DFT results

HSE06-D3//r2SCAN+rVV10 predicts that ClF3 adsorbed on α-cristobalite SiO2(101) with 2.4 –OSi(CH3)3 and 2.4 –OH per nm² (molecularly adsorbed at 0.61 per nm²) (remark: not checked against measurements; distant slab atoms move, so it may depend on the cell's size; one of several forms of this termination; at best metastable, as a reacted form is lower in r2SCAN+rVV10) has an adsorption energy (negative if bound) of -0.54 eV.
r2SCAN+rVV10 predicts that MeSH adsorbed on Si(100)-(2×1), with one OH and one H on each dimer, and every OH on the same side of the row (molecularly adsorbed at 0.85 per nm²) (remark: not checked against measurements) has an adsorption energy (negative if bound) of -0.51 eV.